First-principles data

Cs2PdAuO4 (cesium palladium gold oxide) in Amm2, (010) slab, 7.8 Å slab by PBEsol+DMFT => largest screened d-shell local moment in the paramagnetic phase 0.947 Bohr magnetons, largest instantaneous d-electron local moment 1.272 Bohr magnetons
ε-FeSi-type NiSi, Pd_Si, sublattice concentration 1/16 by PBEsol+DMFT => largest screened d-shell local moment in the paramagnetic phase 0.035 Bohr magnetons, largest instantaneous d-electron local moment 0.972 Bohr magnetons
Cs2TlVSe4 (cesium thallium vanadium selenide) in I-42m by PBEsol+DMFT => largest screened d-shell local moment in the paramagnetic phase 0.000 Bohr magnetons, largest instantaneous d-electron local moment 1.735 Bohr magnetons
AgNiTe2 in R-3m, Mg substituting for Ag, 1 in 7 by PBEsol+DMFT => largest screened d-shell local moment in the paramagnetic phase 0.167 Bohr magnetons, largest instantaneous d-electron local moment 1.014 Bohr magnetons
PdCuSn in I4/mmm, (001) surface, 13.5 Å film by PBEsol+DMFT => largest screened d-shell local moment in the paramagnetic phase 0.010 Bohr magnetons, largest instantaneous d-electron local moment 0.649 Bohr magnetons, mass enhancement factor 1.003
MgCrFe2B4 (magnesium chromium iron boride) in Pmmm, C_B (3-fold site), sublattice concentration 1/16 by PBEsol+DMFT => largest screened d-shell local moment in the paramagnetic phase 0.857 Bohr magnetons, largest instantaneous d-electron local moment 1.961 Bohr magnetons
CsCrTe2 in R-3m, (11-20) surface, 4.1 Å film by PBEsol+DMFT => largest screened d-shell local moment in the paramagnetic phase 3.488 Bohr magnetons, largest instantaneous d-electron local moment 3.706 Bohr magnetons
σ-Ni2P2O7(010) surface, 14.7 Å slab by PBEsol+DMFT (remark: not the ground state) => largest screened d-shell local moment in the paramagnetic phase 1.915 Bohr magnetons, largest instantaneous d-electron local moment 1.937 Bohr magnetons
Cr3Ge (chromium germanide) in Pm-3n by PBEsol+DMFT => largest screened d-shell local moment in the paramagnetic phase 0.190 Bohr magnetons, largest instantaneous d-electron local moment 1.960 Bohr magnetons
BaYCo4P4 (barium yttrium cobalt phosphide) in P4/mmm by PBEsol+DMFT => largest screened d-shell local moment in the paramagnetic phase 0.269 Bohr magnetons, largest instantaneous d-electron local moment 1.397 Bohr magnetons
MnCo2Sn in Fm-3m, Mg substituting for Co, 1 in 16 by PBEsol+DMFT => largest screened d-shell local moment in the paramagnetic phase 3.569 Bohr magnetons, largest instantaneous d-electron local moment 3.715 Bohr magnetons
FeCoGaSi (iron cobalt gallium silicide) in F-43m, (110) slab, 3.9 Å slab by PBEsol+DMFT => largest screened d-shell local moment in the paramagnetic phase 1.514 Bohr magnetons, largest instantaneous d-electron local moment 2.121 Bohr magnetons, mass enhancement factor 3.123
C1 Hf6 N6 V1 in I4/mmm by PBEsol+DMFT => largest screened d-shell local moment in the paramagnetic phase 0.613 Bohr magnetons, largest instantaneous d-electron local moment 1.868 Bohr magnetons
BaNb4O6 (barium niobium oxide) in Cmmm, P_O (4-fold site), sublattice concentration 1/18 by PBEsol+DMFT => largest screened d-shell local moment in the paramagnetic phase 0.181 Bohr magnetons, largest instantaneous d-electron local moment 1.613 Bohr magnetons
Ca2CrNbO6 in P21/c, (010) surface, 11.0 Å film by PBEsol+DMFT (remark: not the ground state) => largest screened d-shell local moment in the paramagnetic phase 2.894 Bohr magnetons, largest instantaneous d-electron local moment 3.041 Bohr magnetons
Cr3N2 (chromium nitride) in R-3c, (0001) slab, 9.4 Å slab by PBEsol+DMFT => largest screened d-shell local moment in the paramagnetic phase 0.525 Bohr magnetons, largest instantaneous d-electron local moment 2.068 Bohr magnetons, mass enhancement factor 1.550